{"formula": "lanthanum scandium germanide La₂ScGe₂", "sg": "Immm", "xc": "HSE", "lowest zone-center optical phonon frequency (negative if imaginary) [cm-1]": 86.97}
{"formula": "CoCu₅ intermetallic", "sg": "P4/mmm", "xc": "MEAM (force field)", "lowest zone-center optical phonon frequency (negative if imaginary) [cm-1]": 82.15}